DFT results

intermetallic LaTh3Zn2 in #42 by r²SCAN => mean distance from La to its 15 nearest neighbours 3.620 Å